DFT results

| Compound | System | Theory | Remark | Et − Ev (+1/-1), a-InGa3Zn2O8 [eV] |
|---|---|---|---|---|
| interstitial-type H defect near the boundary of non-crystalline HfO2 on non-crystalline InGa3Zn2O8 | amorphous InGa3Zn2O8 layer, 1.4 Å away from interface 1, bonded to 1 oxygen when the charge is +1, and to 1 indium and 1 zinc when it is -1 | r2SCAN meta-GGA | one site in one model; one charge is only metastable; includes a wider rearrangement of the stack; the same calculation in HSE06 missed its lab check | 2.81 |